| compound | case | theory | remark | result |
|---|---|---|---|---|
| bare (010) surface of NiSi (space group Pnma, b < a and b < c) | C atom (bonded to 2 H, N and C; one of 4 alike) of intact adsorbed Zr(NEtMe)4, adsorbed at an areal density of 0.44/nm² | r2SCAN ΔSCF on r2SCAN+rVV10 geometries | not checked against measurements; the thin slab distorts; the surface is metastable, as it has a lower form; partly dissociated, with a bond stretched by over 18% | initial-state part of the C 1s shift (relative to C bonded to 2 H, N and C in gaseous Zr(NEtMe)4, after adding the adsorbate-free surface's work function) 1.47 eV |
| SiO<sub>2</sub>/4H-SiC(11-20) stack | C atom (bonded to 1 C at 1.58 Å and 3 Si at 1.89 to 1.96 Å; 1.7 Å from the defect's centre; 3.7 Å into the 4H-SiC from the interface) at a Si vacancy (charge -1; spin moment 1 μB; 2.2 Å into the 4H-SiC from the interface) in a stack | PBEsol ΔSCF on HSE06 geometries | atoms' shifts narrowly missed their lab check; one small model of the interface; includes a wider rearrangement of the stack; atoms move off their sites | initial-state part of the C 1s shift (relative to the same atom without the defect) 0.60 eV; final-state (screening) part of the C 1s shift (relative to the same atom without the defect) -0.31 eV |
| α-cristobalite SiO<sub>2</sub> (101) with silanol number α<sub>OH</sub> = 4.9 nm⁻² (single silanols) | C atom (in C5H5FeO3; bonded to H, 2 C and Fe; one of 3 alike) of the adsorbed product of the step O-Fe(C5H5)* + O3 → O-Fe(C5H5O3)* (earlier: FeCp2 binds at O-H and loses Cp as CpH), adsorbed at an areal density of 0.61/nm² | r2SCAN ΔSCF on r2SCAN+rVV10 geometries | not checked against measurements; the product may have lower forms | initial-state part of the C 1s shift (relative to C bonded to H, 2 C and Fe in gaseous FeCp2) 0.80 eV |
| bare Cu(100) | C atom (bonded to 3 H and Si; one of 3 alike) of intact adsorbed SiMe3(NMe2), coverage 0.99 per nm² | r2SCAN ΔSCF on r2SCAN+rVV10 geometries | not checked against measurements | initial-state part of the C 1s shift (relative to C bonded to 3 H and Si in gaseous SiMe3(NMe2), after adding the adsorbate-free surface's work function) 1.33 eV |
| surface-hydroxylated m-HfO<sub>2</sub>(-111) (2.3 OH_t and 2.3 OH_br per nm²) | C atom (in C3NiO3; bonded to O and Ni, and to Hf of the surface) of the adsorbed product of the step Ni(CO)4 → Ni(CO)3* + CO, adsorbed at an areal density of 0.76/nm² | r2SCAN ΔSCF on r2SCAN+rVV10 geometries | not checked against measurements; the product may have lower forms | initial-state part of the C 1s shift (relative to C bonded to O and Ni in gaseous Ni(CO)4) -0.32 eV |